Computed values

Crystal, Symmetry, System, Functional, Result
AgAl, -, "(100) film, about 9 Å thick ({110} on the underlying cubic axes), with Ga for the outermost Al", HSE06, work function φ 4.09 eV
Zr₄TiZn, "P4/mmm, tetragonal", "(110) slab, film 8.7 angstroms in thickness", r²SCAN, surface formation energy 1.61 J m⁻²
Na₂AgTlF₆, "R3, rhombohedral", "neutral point defect Vac_Tl, 40-atom simulation cell", GW (G₀W₀@r²SCAN), computed max. energy gap near EF 3.534 eV; computed E_LUMO − E_HOMO 3.534 eV
Na₂AcYSe₄, "P2/m, monoclinic", "neutral point defect Vac_Ac, 32-atom simulation cell", TPSS, net magnetic moment of the simulation cell (spin only) 2.999 μB; highest spin magnetic moment among all atomic sites 0.272 μB